Computed values

We ran M06-SX on Pt2Al3 [No. 194] (external pressure of 9 GPa) and found that its theoretical band gap is 0.0 eV.
We ran vdW-DF3-opt2 on C18H8N4O2 [No. 12] (external pressure of 2 GPa) and found that its theoretical band gap is 1.2 eV.
When Sc3Ir2Ag3 [No. 189] is calculated with LDA, the theoretical band gap is 0.0 eV.
We ran PBEsol on KVHFBr2 [No. 47] and found that its theoretical band gap is 0.0 eV.
When C8H6BrN3O2 [No. 2] (+2.4% equibiaxial strain in (001)) is calculated with HSE06+D3(BJ), the theoretical band gap is 3.8 eV.
When Mg6SnAl [No. 123] (in the unit cell of Mg6GaAl) is calculated with HSE06, the theoretical band gap is 0.0 eV.
When LaAgO3 [Pm-3m] is calculated with MS-PBEl, the theoretical band gap is 0.0 eV.
We ran WC on Nb2VCr [No. 123] and found that its theoretical band gap is 0.0 eV.
We ran HSE06 on ScPb2TaO6 [P4/mmm] and found that its theoretical band gap is 3.1 eV.
When Ag2SnSe2Te [Cmc21] (at 0.5 GPa) is calculated with HSE06, the theoretical band gap is 0.7 eV.
We ran HSE06 on AgCo2AlTe4 [No. 121] (remark: not the ground state; doubtful: it relaxed to a cell whose proportions differ from the given one's by over 8%) and found that its theoretical band gap is 0.0 eV.
We ran HSE06 on Sc2SbBi [No. 166] and found that its theoretical band gap is 0.0 eV.
When ordered Zn0.4Cd0.6Se0.1S0.1Te0.8 [No. 1] (+0.5% equibiaxial strain in (001)) is calculated with HSE06, the theoretical band gap is 1.6 eV.
When CH7P7O4 [No. 7] (+2% equibiaxial strain in (100)) is calculated with LDA, the theoretical band gap is 1.1 eV.
When NpTe2 [P4/nmm] is calculated with LDA, the theoretical band gap is 0.0 eV.
When tetradymite-type Bi2Te2Se [No. 166] (uniaxial [11-20] strain of +4.5%, laterally clamped) is calculated with HSE06+D3, the theoretical band gap is 0.5 eV. In experiments on Bi2Te2Se (R-3m), the band gap is 0.3 eV (n-type).